First-principles data

According to MACE-MPA-0 (machine-learned potential), AlRuTi [P-62m, no. 189] has an enthalpy of formation of -0.61 eV atom⁻¹.
At the SCAN level, AgTaZr [P4/nmm, no. 129] shows an enthalpy of formation of -0.09 eV atom⁻¹.
At the PBEsol+D3(BJ)-ATM level, K2YScTe4 [P2/m] shows an enthalpy of formation of -1.33 eV atom⁻¹.
At the MACE-MPA-0 (machine-learned potential) level, TiWS2Se2 [R3m, no. 160] (remark: doubtful: it includes the strain energy of another functional's geometry) shows an enthalpy of formation of -0.85 eV atom⁻¹.
At the r2SCAN+rVV10 level, Co3In2B2 [Cmmm] (remark: doubtful: it includes the strain energy of another functional's geometry) shows an enthalpy of formation of 0.04 eV atom⁻¹.
At the vdW-DF2 level, Rb3BiSe4 [I-43m] shows an enthalpy of formation of -0.96 eV atom⁻¹.
At the r2SCAN level, antiperovskite MgCo3C (remark: doubtful: the cell isn't fully relaxed) shows an enthalpy of formation of 0.04 eV atom⁻¹.
At the SevenNet-0+D3(BJ) (machine-learned potential) level, Cs2TeO4 [I-42m, no. 121] shows an enthalpy of formation of -1.44 eV atom⁻¹.